[r2SCAN meta-GGA] AlGaO3 (space group #167) (remark: without LO-TO splitting): highest zone-center phonon frequency = 732 cm-1
[DFT-LDA] SnSi3 (space group #115) (remark: without LO-TO splitting): highest zone-center phonon frequency = 458 cm-1
[LDA+U] sodium monoxide (Na2O) (space group #224), on the lattice of Ag2O (remark: without LO-TO splitting): highest zone-center phonon frequency = 614 cm-1
[rVV10] Co3IrSi4 (space group #146) (remark: without LO-TO splitting): highest zone-center phonon frequency = 414 cm-1